With r2SCANh, we obtain for Mn2InTaO6 [R3] a magnetic moment of 0.0 μB/atom.
With r2SCAN, we obtain for Sr11O10S [R-3m, no. 166] a magnetic moment of 0.0 μB/atom.
Calculations on GaMgLuCaLi2N4 [P2_1/m, no. 11] with r2SCAN yield a magnetic moment of 0.0 μB/atom.
With r2SCAN+rVV10, we obtain for KNaNb2Te4 [Pnnm] a magnetic moment of 0.0 μB/atom.